DFT results

Within PBEsol, Ti3C in Cmcm is found to have a reflectivity R(λ = 589 nm) of 50.07 %, a n(589 nm) of 3.350, an extinction coefficient at 589 nm of 2.813, a n(193 nm) of 1.426 and an extinction coefficient at 193 nm of 2.056.